{"compound": "orthorhombic YB3O6", "space_group": "No. 72", "method": "DFT-PBE", "computed band gap [eV]": 4.99}
{"compound": "Ca2MgN2", "space_group": "I4/mmm", "method": "DFT-PBE", "heat of formation [eV per atom]": -0.64}
{"compound": "orthorhombic molybdenum nickel silicide (MoNiSi)", "space_group": "No. 74", "method": "DFT-r2SCAN", "heat of formation [eV per atom]": -0.49}
{"compound": "LuZrNi2Sn2", "space_group": "R3m", "method": "DFT-r2SCAN", "magnetic moment per atom [μ_B/atom]": 0.00}
{"compound": "monoclinic Mn4B3C", "space_group": "No. 6", "method": "DFT-PBE", "volume per atom [Å3/atom]": 8.2}
{"compound": "triclinic cobalt chromium vanadium oxide (CoCrVO7)", "space_group": "No. 2", "system": "element: Li", "method": "r²SCAN+U", "computed energy gap Eg of the lithium-filled host [eV]": 1.69}
{"compound": "tetragonal strontium iron silicide (SrFeSi)", "space_group": "No. 129", "method": "DFT-r2SCAN", "heat of formation [eV per atom]": -0.26}
{"compound": "cubic intermetallic Ta3Co", "space_group": "No. 225", "method": "DFT-PBE", "density ρ [g/cm3]": 15.39, "formation energy with respect to competing phases [meV atom⁻¹]": 205, "E_coh [eV per atom]": 7.34, "DOS at EF [per eV per atom]": 0.71}
{"compound": "BaSrP2Se6", "space_group": "Pc", "method": "r²SCAN+rVV10", "density ρ [g/cm3]": 4.55, "formation energy with respect to competing phases [meV atom⁻¹]": 5, "E_coh [eV per atom]": 3.92}
{"compound": "trigonal rhodium titanium telluride (Rh3TiTe6)", "space_group": "No. 163", "method": "DFT-PBEsol", "magnetic moment per atom [μ_B/atom]": 0.00}
{"compound": "Cs2Ge2O5", "space_group": "I213", "method": "r²SCAN+U", "heat of formation [eV per atom]": -1.90}
{"compound": "hexagonal potassium niobium selenide (KNbSe2)", "space_group": "No. 194", "system": "no spin", "method": "DFT-r2SCAN", "heat of formation [eV per atom]": -1.18}
{"compound": "Ba2LuPaO6", "space_group": "R-3", "method": "DFT-r2SCAN", "heat of formation [eV per atom]": -3.65}
{"compound": "trigonal Na2Al2O(BO3)2", "space_group": "No. 163", "method": "DFT-r2SCAN", "computed smallest valence-to-conduction band separation at the same k-point [eV]": 5.06}
{"compound": "Ti4GeC3", "space_group": "P63/mmc", "method": "DFT-r2SCAN", "heat of formation [eV per atom]": -0.96}
{"compound": "Cs2GeSe3", "space_group": "C2/m", "method": "DFT-r2SCAN", "heat of formation [eV per atom]": -1.07}